HSE06 predicts that InAlZnO<sub>4</sub> in R3m, No. 160 has a calculated min. direct gap of 3.461 eV.
revPBE gives Pb<sub>2</sub>ZrSnO<sub>6</sub> in P4/mmm, No. 123 a heat of formation of -1.75 eV/atom.